[r2SCAN] BaScGeF (space group P4/nmm), +1% biaxial strain in the (110) plane (remark: doubtful): static dielectric constant = 18.9
[PBEsol] Cs2AgSb (space group Cmcm, no. 63) (remark: doubtful): static dielectric constant = 12.4
[BLYP] BaSrCa2Bi2O (space group I4mm, no. 107) (remark: doubtful): static dielectric constant = 28.4
[r2SCAN] YAlO3 (space group Pnma), at 9 GPa: static dielectric constant = 15.2 [lab value: YAlO3 (Pnma) at ambient pressure: static permittivity = 15.7 (at microwave frequency)]
[PBEsol] LiSrAs (space group P4/nmm, no. 129) (remark: doubtful): static dielectric constant = 19.6
[r2SCAN] Ba2InO3Br (space group P4/nmm, no. 129): static dielectric constant = 19.7
[PBEsol] CaSb2SnO6 (space group R3): static dielectric constant = 10.4
[PBEsol] Sr4Sb2O (space group I4mm, no. 107), lattice parameters set to Sr4Bi2O values (remark: doubtful): static dielectric constant = 22.0